DFT results

DFT (r2SCAN) run on Mn4Zn2CN (space group P-3m1) finished: mean Bader basin volume V_Bader of Mn = 10.5 Å3, mean Bader basin volume V_Bader of Zn = 15.6 Å3, mean Bader basin volume V_Bader of C = 9.6 Å3, mean Bader basin volume V_Bader of N = 9.7 Å3
r2SCAN shifted to the HSE06 gap run on Ca2ZnN2 (space group C2/m) finished: refractive index at 589 nm for light polarized along b = 2.34, real part of the refractive index at 589 nm with the electric field 10° off the a axis = 2.46, refractive index at 43° from [001] at a wavelength of 589 nm = 3.21
DFT (r2SCAN) run on LiDySn (space group P63mc) finished: electronic density of states N(E_F) with SO coupling = 0.18 per eV per atom
DFT (r2SCAN) run on RhSbSe (space group Pmn21) finished: mean Bader basin volume V_Bader of Rh = 17.8 Å3, mean Bader basin volume V_Bader of Sb = 21.9 Å3, mean Bader basin volume V_Bader of Se = 22.6 Å3
r2SCAN+rVV10 run on Rb3La3HfTe8 (space group R-3m) finished: avg. Bader charge (Rb) = 0.79 e, avg. Bader charge (La) = 1.75 e, avg. Bader charge (Hf) = 1.92 e, avg. Bader charge (Te) = -1.19 e
DFT (r2SCAN) run on CaCuGa (space group C2/m) finished: formation energy from the elements = -0.36 eV per atom
r2SCAN+rVV10 run on GeSb (germanium antimonide) (space group C2/m) finished: elastic constant C44 = 18.5 GPa, elastic constant C55 = 16.6 GPa, elastic constant C66 = 42.6 GPa, elastic constant C15 = 14.1 GPa, elastic constant C25 = 7.5 GPa, elastic constant C35 = 10.7 GPa
DFT (r2SCAN) run on NiAl (space group C2/m) finished: Im ε_inter at ħω = 3 eV = 8.7, Im ε_inter at ħω = 5 eV = 9.8